When CGe$_{7}$Si$_{8}$ in C2, #5 (-0.75% (001) biaxial strain) is calculated with DFT (LDA), the orientationally averaged effective hole mass (harmonic average) is 0.224 m₀.

We ran DFT-PBEsol on CuRb$_{5}$Se$_{3}$ in P$\bar{6}$2m, #189 (+3% (11$\bar{2}$0) biaxial strain) (remark: doubtful: the gap is so narrow that the bands may be inverted) and found that its orientationally averaged effective hole mass (harmonic average) is 2.767 m₀.